rev-vdW-DF2//r2SCAN+rVV10 run on non-crystalline SiO2 with 4.1 surface OH groups per square nanometer, reaction [C4H10O2Si]H* + Ru(EtCp)2 → [C4H10O2Si]Ru(EtCp)* + EtCpH (Ru(EtCp)2 = bis(ethylcyclopentadienyl)ruthenium) at a full inhibitor layer of butyltrihydroxysilane (bound by Si(nBu)(OH)3 + H* → SiC4H11O2* + H2O; 2.8 per nm²), less one molecule per cell,, in-plane cell area 1.45 nm² (remark: not checked against measurements; an unconfirmed saddle; one patch of a glass that a learned potential made; the slab has a lower form) finished: transition-state energy relative to the separated reactants = 1.12 eV, energy barrier with respect to the adsorbed state = 2.09 eV